Calculations on a bilayer of α-In2Se3-type Ga2Se3 (fourfold side up) on α-In2Se3-type Ga2Se3 (fourfold side down) in AbBcA AbCcA stacking (sites lettered from the bottom, anions in capitals) with r2SCAN+rVV10 (remark: not checked against measurements) yield an energy relative to AbBcA BcAaB stacking of 82.04 meV per unit cell and an interlayer spacing d (between the facing atomic planes) of 3.920 Å. Calculations on a bilayer of α-In2Se3-type Ga2S3 (fourfold side up) on α-In2Se3-type Ga2S3 (fourfold side down) in AbBcA CaBbC stacking (sites lettered from the bottom, anions in capitals) with LDA (remark: not checked against measurements) yield an energy relative to AbBcA BcAaB stacking of 10.04 meV per unit cell, an interlayer spacing d (between the facing atomic planes) of 3.009 Å, an ω_shear (rigid layers) of 15.1 cm-1 and a LB mode frequency (rigid-layer approximation) of 28.9 cm-1. With r2SCAN+rVV10, we obtain for a bilayer of α-In2Se3 (fourfold side up) on α-In2Se3 (fourfold side down) in AbBcA CaBbC stacking (sites lettered from the bottom, anions in capitals) (remark: not checked against measurements) an energy relative to AbBcA BcAaB stacking of 5.73 meV per unit cell, an interlayer spacing d (between the facing atomic planes) of 3.113 Å, an ω_shear (rigid layers) of 11.6 cm-1 and a LB mode frequency (rigid-layer approximation) of 22.1 cm-1. Calculations on a bilayer of α-In2Se3-type In2S3 (fourfold side up) on α-In2Se3-type In2S3 (fourfold side down) in AbBcA AbCcA stacking (sites lettered from the bottom, anions in capitals) with LDA (remark: not checked against measurements) yield an energy relative to AbBcA BcAaB stacking of 88.45 meV per unit cell and an interlayer spacing d (between the facing atomic planes) of 3.638 Å.